compound, symmetry, system, method, result
ZrNb2WO4(AsO4)4, I4, -, r²SCAN+rVV10, formation energy per atom -2.14 eV/atom
Sr2MnO4, I4/mmm, -, r²SCAN+U, calculated density 5.45 g cm⁻³; ΔE vs. competing phases -6 meV/atom
ScAs, P6_3/mmc, -, DFT-r2SCAN, modulus of rigidity (G) 62 GPa; Young's modulus (Y) 151 GPa
InGa2P3, Cmc2_1, temperature: 300, r²SCAN+rVV10, c-axis lattice thermal conductivity at 300 K from the Boltzmann transport equation with r2SCAN 46.49 W m⁻¹ K⁻¹